{"compound": "alpha-Al2O3", "space_group": "R-3c", "system": "Mg_{Al}–Zn_{Al} center, charge -1, spin 1/2, about C1 symmetry", "method": "HSE06", "remark": "HSE06, which gave the structure, may spread the hole too far", "total spin-up minus spin-down population of the Al atoms [electrons]": -0.01, "total spin-up minus spin-down population of the Mg atoms [electrons]": 0.00, "total spin-up minus spin-down population of the O atoms [electrons]": 0.91, "total spin-up minus spin-down population of the Zn atoms [electrons]": 0.10}